DFT results

DFT-r2SCAN gives the Hᵢ defect in monoclinic hafnium dioxide (spin state with total moment 1 μB for defect charge 0 and 0 μB for defect charge -1) (remark: one charge is never the lowest (negative U); such barriers missed their lab check, and real ones can be far lower) an electron capture barrier Eb (classical, CCD, initial charge state q = 0) of 0.09 eV and a non-radiative electron-capture barrier by Marcus theory, starting from charge state 0 of 0.12 eV.

LAK on r2SCAN geometries predicts that In-doped 4H-SiC (P6₃mc, 1.0×10²¹ cm⁻³, 2.08% of C sites substituted) (neutral dopant in a periodic supercell, hexagonal site with 4 Si neighbors, undoped r2SCAN lattice parameters, 3m site symmetry, without SOC) (remark: not checked against measurements; another form is close in energy, and other methods may prefer it) has a calculated average energy above Ev of the dopant-induced gap band in the majority-spin channel of 1.36 eV, a calculated low-energy edge of the spin-majority impurity band (IB) in the forbidden gap, measured from the VB top of 1.26 eV, a calculated upper edge of the majority-spin impurity band in the gap, measured from the valence band maximum of 1.47 eV, a degree of filling of the spin-majority impurity band in the forbidden gap of 100 %, a projection of the spin-up (majority) in-gap impurity band onto the In atom of 32 % and a total projected weight on In's neighbors of the in-gap impurity states in the majority spin channel of 25 %.

optB88-vdW//rev-vdW-DF2 predicts that the reaction Ir(CH2CHCH2)2* + O* → Ir(CH2CHCH2)(CH2CHCH)* + OH* on Ir(111) (remark: this method puts whole depositions too far uphill) has a ΔrE for separately adsorbed species of -0.04 eV.

PBEsol ΔSCF on r2SCAN+rVV10 geometries predicts that a C atom (bonded to 3 H and C; one of 6 alike) of intact adsorbed SiH2(NHtBu)2 on clean CoSi₂(111) surface with Si–Co–Si trilayer termination (adsorption density 0.91 nm⁻²) (remark: not checked against measurements; at best metastable, as a reacted form is lower) has a core-level C 1s binding-energy shift (relative to C bonded to 3 H and C in gaseous SiH2(NHtBu)2, after adding the adsorbate-free surface's work function) of -0.47 eV.

PBEsol (partly with r2SCAN force constants) + T-matrix predicts that Cd on Mg's site in MgO in Fm-3m (neutral) (remark: not checked against measurements) has a frequency of resonant phonon scattering of 4.1 THz.

transition-state theory on rev-vdW-DF2//r2SCAN+rVV10 gives the reaction Ru(tmm)(CO)3 → Ru(tmm)(CO)2* + CO (Ru(tmm)(CO)3 = tricarbonyl(trimethylenemethane)ruthenium) at a full inhibitor layer of acetic acid (bound by AcOH + OH* → C2H3O2* + H2O; 5.6 per nm²), less one molecule per cell, on native copper oxide modeled as Cu₂O(100) with 5.6 bridging OH nm⁻² (supercell area 1.43 nm², p_gas = 10 Pa) (remark: not checked against measurements; with estimated vibrations) a log10 of the net rate per site in s⁻¹ at 150 °C, ignoring competing reactions of -26.2, a log10 of the net rate per site in s⁻¹ at 250 °C, ignoring competing reactions of -21.4 and a log10 of the net rate per site in s⁻¹ at 350 °C, ignoring competing reactions of -18.2.

RPBE//rev-vdW-DF2 predicts that the decomposition of chemisorbed or physisorbed SiCl₂I₂ to surface-bound SiCl₂I and I on Co/Si-terminated CoSi(100) (remark: an adsorbed state has a lower form, perhaps behind a barrier) has an activation energy from the adsorbed reactant of 0.14 eV.

ωB97M-V//ωB97X-D3(BJ) gives gaseous SnHEt2 (name: diethylhydridotin) a change in cation energy upon geometry optimization from the neutral structure of -0.83 eV and an energy change of the anion on relaxation from the neutral geometry of -0.55 eV.

CCSD(T)//ωB97X-D3(BJ) gives dissociative electron attachment to gas-phase SbHBr₂ yielding H⁻ and SbBr₂ (remark: not checked against measurements) a thermochemical onset at 0 K of 1.85 eV.

LAK on r2SCAN geometries predicts that a Ga atom (bonded to 4 O; 2.76 Å from the defect) at an O vacancy holding one H (charge +1; as H on metal; the missing O was bonded to 3 Ga; nearest metals Ga at 1.8 Å, Ga at 2.2 Å, Ga at 2.3 Å, Ga at 2.8 Å and Ga at 3.4 Å) in In-Ga-O in the amorphous phase (In:Ga at. ratio 1:5) (remark: such values missed their lab check; a learned potential made the glass) has a ⁷¹Ga C_Q of 21.6 MHz.

harmonic transition-state theory on optB88-vdW//rev-vdW-DF2 predicts that dissociation of adsorbed MoOCl₄ into MoCl₄* and O* on Si-terminated Mo₅Si₃(110) (remark: the same calculation in rev-vdW-DF2 missed its lab check on barriers; it probably has a faster way to split; further bonds break past the saddle) has a log10(kf/s⁻¹) at 200 °C of 9.7, a log10(kf/s⁻¹) at 300 °C of 10.2, a log10(kf/s⁻¹) at 400 °C of 10.6 and a base-10 logarithm of the reactive sticking coefficient at 300 °C of 0.0.

transition-state theory on rev-vdW-DF2//r2SCAN+rVV10 predicts that the reaction [C2H3O2]* + Mo(C6H6)2 → [C2H3O2]Mo(C6H6)* + C6H6 at a full inhibitor layer of acetic acid (bound by AcOH + OH* → C2H3O2* + H2O; 3.4 per nm²), less one molecule per cell, on OH-terminated amorphous SiO₂ (4.1 OH nm⁻²) (supercell area 1.45 nm², p_gas = 10 Pa) (remark: not checked against measurements; a structure isn't fully relaxed; from a constrained structure, not a true saddle; one patch of a glass that a learned potential made; the slab has a lower form; with estimated vibrations) has a log10 of the reaction probability at 250 °C of -16.5.

DFT-HSE06 gives Ga on Hf's site in HfZrO4 in Pc (polar orthorhombic phase, Hf and Zr in alternate (001) planes, charge +1, spin 1, about C1 symmetry, nucleus: O with 1 Ga at 1.95 Å and 2 Zr at 2.05 to 2.20 Å, 2.73 Å from the atom with the most spin) (remark: a lower, rearranged state exists) a l = 1 component of the spin population in the atom's PAW sphere of 0.036 electrons.

rev-vdW-DF2 predicts that substitutional C on one Al site 4.0 Å below the Al-terminated Al₃Ti(110) surface (optimized geometry has C off its nominal site) (remark: this method missed its lab check on pure metals) has a substitution energy of C for Al (C referenced to gas-phase CH₄ minus 2 H₂, Al to solid Al) of 3.13 eV.

DFT-HSE06 gives a Si dangling bond (backed by two Si and one O) near the interface of SiO2 on Si(001) (model 3) (0.7 Å into the Si from interface 2, total charge 0, reaction: Si• + H2 → Si-H + H) (remark: one path at one site in one model; the released atom ends up bonded, not free; this method missed its lab check) an ETS − EIS of 0.47 eV, an energy of the transition state relative to the final state of 0.49 eV and a reaction energy of -0.01 eV.

r2SCAN+rVV10 predicts that an antiparallel bilayer of CdI2-type ZnCl2 on H-MoTe2 with its upper layer shifted 5/6 of the cell's long diagonal from AbA AcB stacking (sites lettered from the bottom, anions in capitals, strained to a common lattice, AbA BaC is at 1/3) (remark: not checked against measurements) has a total energy minus that of the AbA BaC stacking sequence of 35.83 meV per unit cell, an interlayer spacing d (between the facing atomic planes) of 3.753 Å and a potential step (top vacuum minus bottom vacuum) of 99.5 mV.

PBE0-D3(BJ) on r2SCAN+rVV10 geometries gives one N2 molecule in hydrogen-free a-SiOC containing 9 at.% carbon (Si₄₂C₁₀O₆₄ cell) (at the bottleneck of one simulation cell, within a ring of 10 Si, 1 C and 9 O, centered 2.35 Å from the nearest atom of the unperturbed glass, shortest contact N···O 2.56 Å) (remark: not checked against measurements; the glass is a bond-switching model; for the intact gas, which may also react with the glass) a percolation barrier for permeation through the glass, measured from the free gas of 0.62 eV and an ETS − E_min for diffusion (TS: highest point of the easiest path through the glass, min: lowest-energy site) of 0.94 eV.

r2SCAN+rVV10 gives SiH2I2 adsorbed on bare anatase TiO2(101) (coverage 0.86 per nm², intact) (remark: not checked against measurements; at best metastable, as a reacted form is lower in r2SCAN+rVV10) an adsorption energy, negative when adsorption is favourable of -0.89 eV.

LAK on r2SCAN geometries predicts that ZnO (P63mc) with Mo on 6.25% of the Zn sites (2.6×10²¹ cm⁻³) (periodic array of neutral dopants, at the undoped r2SCAN lattice, no spin-orbit coupling) (remark: not checked against measurements) has a mean energy of the second-lowest minority-spin Mo d level in the conduction band (above the valence band edge) of 4.65 eV, a bottom of the second-lowest minority-spin Mo d level in the conduction band (above the valence band edge) of 4.26 eV, a top of the second-lowest minority-spin Mo d level in the conduction band (above the valence band edge) of 5.59 eV, a filling of the second-lowest minority-spin Mo d level in the conduction band of 0.0 % and a share on Mo of the second-lowest minority-spin Mo d level in the conduction band of 66 %.

DFT-r2SCAN predicts that a substitutional chlorine impurity (Cl_O) in an amorphous oxide of Ga and Zn in the atomic ratio 2:1 (charge +1, as a chloride ion, with Cl bonded to Ga at 2.30 Å, Ga at 2.36 Å, Ga at 2.48 Å) (remark: a learned potential made the glass) has a largest harmonic vibrational wavenumber with only the defect atoms free to move of 335 1/cm and a net atomic charge of that Cl from Bader analysis of -0.62 e.

rev-vdW-DF2//r2SCAN+rVV10 predicts that the reaction Ru(EtCp)2 → Ru(EtCp)* + EtCp* (Ru(EtCp)2 = bis(ethylcyclopentadienyl)ruthenium) on OH-terminated amorphous Ta₂O₅ (4.7 OH nm⁻²) (1.27 nm² supercell) (remark: r2SCAN+rVV10 missed its lab check on barriers; a lower path may exist; one patch of a glass that a learned potential made; the slab has a lower form) has a surface reaction barrier starting from the adsorbed state of 3.02 eV and an ETS − E(separated reactants) of 1.82 eV.

PBEsol ΔSCF on r2SCAN geometries predicts that the Si_N defect in beta-trisilicon tetranitride (charge +1, on the N site with 3 Si at 1.73 Å, atom: N with 4 Si at 1.87 to 1.94 Å, 1.9 Å from the defect) (remark: such values missed their lab check) has a N 1s core-level shift relative to the same site in the perfect crystal of 2.05 eV and a N 1s core-level binding energy shift relative to the average over N sites in the perfect crystal of 1.76 eV.

a collision-limit estimate on PBE0-D3(BJ) predicts that the gas-phase reaction W(nPr)F5 → WF5 + nPr (remark: not checked against measurements) has an upper-limit estimate of log10(k∞ / s⁻¹) at T = 200 °C of -0.2, an upper-limit estimate of log10(k∞ / s⁻¹) at T = 300 °C of 3.4 and an upper-limit estimate of log10(k∞ / s⁻¹) at T = 400 °C of 6.0.

DFT-HSE06 predicts that Au2ScAl in Fm-3m (r2SCAN structure) has an areal ballistic conductance for transport normal to the (001) plane of 0.665 ×10¹⁵ S/m², an areal ballistic conductance for transport normal to the (110) plane of 0.690 ×10¹⁵ S/m² and an areal ballistic conductance for transport normal to the (111) plane of 0.737 ×10¹⁵ S/m².